## H diffusion along the Σ9 (221)[1-10] symmetric tilt grain boundary in fcc Cu
RPBE results
remark: the same calculation in r2SCAN missed its lab check
segregation energy from its most stable site in bulk Cu (negative if bound): -0.15 eV